| compound | symmetry | system | functional | remark | result | observed |
|---|---|---|---|---|---|---|
| Hf2TiN3 | Immm | (001) surface, 9.4 Å film | PET-MAD-S 1.6 (machine-learned potential) | - | surface energy 3.00 J/m2 | - |
| ScHgGaO4 | R3m | - | PBEsol | - | mean electron effective mass 0.30 m_e | - |
| Ta2WMo2 | Fmmm | - | PET-OMAD-S (machine-learned potential) | - | shear modulus (Hill average) 72.44 GPa; Young's modulus (Hill average) 196.6 GPa; Poisson's ratio (Hill average) 0.357; longitudinal speed of sound in a polycrystal 4.648 km/s; transverse speed of sound in a polycrystal 2.194 km/s; elastic Debye temperature 290.0 K | - |
| ordered PtGe0.25Si0.75 | Pm, monoclinic | As_Si defect (site 1 of 3), As doping level: 16.7% | PBEsol | - | density of states within about 0.4 eV of the Fermi level 0.305 states/eV per atom | - |
| In5AlN6 | P3m1, trigonal | v_N^{0} defect (site 1 of 6), 36-atom cell, μi = μi(pure element) | SevenNet-l3i5+D3(BJ) (machine-learned potential) | - | formation energy 1.84 eV | - |
| 1T-iridium ditelluride | - | two-dimensional crystal, 3-layer-thick film | LDA | - | density of states within about 0.2 eV of the Fermi level 0.683 states/eV per atom | - |
| (010) orthorhombic nickel monogermanide surface | Pnma, orthorhombic | 3.4 Å thin film | PBEsol | doubtful: it includes the strain energy of another functional's geometry | surface energy 1.47 J/m2 | - |
| (110) zinc-blende cadmium(II) selenide surface | F-43m, cubic | 6.5 Å thin film | PET-OMat-S (machine-learned potential) | - | surface energy 0.29 J/m2 | - |
| chalcopyrite AgGaS2 | I-42d | - | PBE0@PBE | - | calculated band gap 2.94 eV | band gap = 2.76 eV (298 K) |
| Ga3Al3P5As | P3m1, trigonal | v_Ga^{0} defect (site 3 of 3), 36-atom cell, μi = μi(pure element) | PET-OMat-S+D3(BJ) (machine-learned potential) | - | formation energy 4.18 eV | - |
| (110) FeSi-type PtAl surface | - | 10.4 Å thin film | MS2 | - | work function 4.68 eV | - |
| β-Ge3N4 | P63/m | (0001) surface, 4.7 Å film | PBE | - | mean distance to the nearest neighbour 1.816 Å; distance between the film's outermost nuclei 3.860 Å; shortest distance between two atoms 1.762 Å | - |
| InGaPAs | Pmm2, orthorhombic | - | PET-MAD-S 1.6+D3(BJ) (machine-learned potential) | - | volume 23.8 Å³/atom | - |
| TaWS3Se | C2/m, monoclinic | two-dimensional crystal, 2-layer-thick film | PBE+D3(BJ) | - | work function 5.78 eV | - |
| HfTiO4 | I41/a | - | PBEsol+U | - | calculated band gap 3.43 eV | HfTiO4 (orthorhombic, Pbcn): optical gap = 3.42 eV (nanostructure, nanocrystalline sputtered film, allowed indirect transition, optical transmission) |
| NaLi2H3 | P-3m1 | (10-10) surface, 7.9 Å film | MACE-MPA-0+D3(BJ) (machine-learned potential) | - | surface energy 1.03 J/m2 | - |